DFT results

With harmonic transition-state theory on rev-vdW-DF2, we obtain for breakdown of CCHCC already adsorbed on ruthenium (10-15) into CHC* and C2* (remark: this method missed its lab check on barriers) a log10(kf/s⁻¹) at 200 °C of 7.3, a log10(kf/s⁻¹) at 300 °C of 8.3, a log10(kf/s⁻¹) at 400 °C of 9.0 and a log₁₀(k_−1/s⁻¹), reverse step, per site with θ = 1 for each reacting adsorbate, T = 300 °C of -1.2.
Calculations on the Mo(CH3)I3 + H → MoI3 + CH4 reaction with all species adsorbed on Mo(110) with harmonic transition-state theory on rev-vdW-DF2 (remark: this method missed its lab check on barriers; the path may rise further; only an estimate, as no saddle converged) yield a log10 k_fwd (s⁻¹ per site, unit coverages) at 200 °C of 2.8, a log10 k_fwd (s⁻¹ per site, unit coverages) at 300 °C of 4.7 and a log10 k_fwd (s⁻¹ per site, unit coverages) at 400 °C of 6.1.